Simulation summary

Calculations on Mn2Sm2O7 (Fd-3m) with r2SCAN yield a volume per atom of 12 Å³ per atom.
Calculations on Zn4KP3 (R-3m) with r2SCAN yield a magnetization M of 0.0 μB per atom.
With r2SCAN, we obtain for the (110) surface of Cu2Al2Te3S (C2) a surface energy of 0.4 J/m2.
With HSE06, we obtain for Sc5Gd3O12 (Ia-3d) a calculated band gap of 5.5 eV.
Calculations on Co2FeMn (P4/mmm) with r2SCAN yield a mass density of 8.27 g/cm3, an energy above the lowest-energy combination of other phases of 15 meV atom⁻¹, a crystal binding energy relative to isolated atoms of 4.54 eV per atom and a total DOS at the Fermi energy of 0.32 per eV per atom.
Calculations on maslovite (PtBiTe) with r2SCAN yield an electron-phonon resistivity at 300 K of 35 micro-ohm cm.
Calculations on wurtz-stannite HgCu2SiSe4 with HSE06 yield a formation energy per atom of -0.4 eV per atom.
With r²SCAN+rVV10, we obtain for SbTe2Se6 (P-1) a mass density of 5.04 g/cm3, an energy above the lowest-energy combination of other phases of 96 meV atom⁻¹ and a crystal binding energy relative to isolated atoms of 2.66 eV per atom.